DFT results

Experiment gives Ag (Fm-3m) at ambient pressure a plasma energy of 9.1 eV (Drude, interband term separate). We ran PBE+D3(BJ) on elemental silver (Ag) [Fm-3m] (at 4.5 GPa) and found that its density of states within about 0.2 eV of the Fermi energy is 0.257 states/eV per atom, its Fermi-surface average of v_F is 14.37 10⁵ m/s, its Drude plasma energy ħω_p averaged over directions is 9.349 eV and its direction-averaged ρλ is 8.207 10⁻¹⁶ Ω m².